| formula | space group | system | method | remark | result |
|---|---|---|---|---|---|
| NpSbTe | P4/nmm | - | PBEsol+SOC | - | near-Fermi-level density of states (DOS, window half-width ≈ 0.2 eV) 2.081 states/eV per atom; largest single-site spin moment (m_max) 3.362 μB; maximum on-site orbital magnetic moment (absolute value) 3.403 μB |
| orthorhombic U2TlSe6 | Immm | biaxial ε∥ = +2.4%, (001) plane | HSE06 hybrid DFT | - | near-Fermi-level density of states (DOS, window half-width ≈ 0.2 eV) 0.088 states/eV per atom; spin polarization around the Fermi energy 6.26 %; largest single-site spin moment (m_max) 1.927 μB |
| BaY2S2 | I4/mmm | - | DFT-LDA | - | near-Fermi-level density of states (DOS, window half-width ≈ 0.2 eV) 0.828 states/eV per atom |
| B2 cobalt monosilicide | - | [111] axis strained uniaxially by +0.5% | PBEsol+SOC | - | near-Fermi-level density of states (DOS, window half-width ≈ 0.2 eV) 0.901 states/eV per atom; largest single-site spin moment (m_max) 0.475 μB; maximum on-site orbital magnetic moment (absolute value) 0.012 μB |
| trigonal HfTaNbN3 | P3m1 | - | WC | - | near-Fermi-level density of states (DOS, window half-width ≈ 0.2 eV) 0.413 states/eV per atom |
| A15 Ta3Sn | - | - | M06-SX | - | near-Fermi-level density of states (DOS, window half-width ≈ 0.2 eV) 0.505 states/eV per atom |
| tetragonal Mn4Pt5 | I4/mmm | - | DFT (PBEsol) | not the ground state | near-Fermi-level density of states (DOS, window half-width ≈ 0.2 eV) 0.831 states/eV per atom; spin polarization around the Fermi energy 19.28 %; largest single-site spin moment (m_max) 3.663 μB |
| tetragonal CaCoSb2 | P4/nmm | at 6 GPa | DFT-LDA | - | near-Fermi-level density of states (DOS, window half-width ≈ 0.2 eV) 0.560 states/eV per atom; spin polarization around the Fermi energy 9.06 %; largest single-site spin moment (m_max) 0.532 μB |
| monoclinic Co2Pt5Ni3 | C2/m | biaxial ε∥ = +1.6%, (001) plane | PBEsol+SOC | - | near-Fermi-level density of states (DOS, window half-width ≈ 0.2 eV) 1.317 states/eV per atom; largest single-site spin moment (m_max) 1.897 μB; maximum on-site orbital magnetic moment (absolute value) 0.103 μB |
| hexagonal PuIr3B2 | P6/mmm | under biaxial strain of +2.4% in the (0001) plane, other dimensions fixed | HSE12s | - | near-Fermi-level density of states (DOS, window half-width ≈ 0.2 eV) 0.300 states/eV per atom; spin polarization around the Fermi energy 42.08 %; largest single-site spin moment (m_max) 5.129 μB; strain energy 28.66 meV atom⁻¹; average of the two in-plane principal stresses (tension taken as positive) 13.21 GPa |
| hexagonal Lu2AsTe | P63/mmc | in the Sc2AsTe lattice | rev-vdW-DF2 | - | near-Fermi-level density of states (DOS, window half-width ≈ 0.2 eV) 0.386 states/eV per atom |
| trigonal Ti3MoAl2 | P-3m1 | [0001] axis strained uniaxially by -1.5% | DFT-LDA | doubtful: the average over energy may be far from the value at the Fermi level itself, and can even change the other way | near-Fermi-level density of states (DOS, window half-width ≈ 0.2 eV) 0.478 states/eV per atom |
| TiMn2S6 | C2/m | at 1 GPa | rev-vdW-DF2 | - | near-Fermi-level density of states (DOS, window half-width ≈ 0.2 eV) 0.357 states/eV per atom; spin polarization around the Fermi energy -22.65 %; largest single-site spin moment (m_max) 2.600 μB |
| tetragonal Ni7Al | I4/mmm | - | vdW-DF | - | near-Fermi-level density of states (DOS, window half-width ≈ 0.2 eV) 1.247 states/eV per atom; spin polarization around the Fermi energy -68.64 %; largest single-site spin moment (m_max) 0.450 μB |
| tetragonal Co4Ga | I4/m | - | r2SCAN meta-GGA | - | near-Fermi-level density of states (DOS, window half-width ≈ 0.2 eV) 0.680 states/eV per atom; spin polarization around the Fermi energy -55.31 %; largest single-site spin moment (m_max) 1.770 μB |
| hexagonal PtAu5 | P-62m | [1-100] axis strained by -3%, remaining dimensions unchanged | r2SCAN meta-GGA | - | near-Fermi-level density of states (DOS, window half-width ≈ 0.2 eV) 0.302 states/eV per atom; σ (uniaxial, tension positive) -8.808 GPa |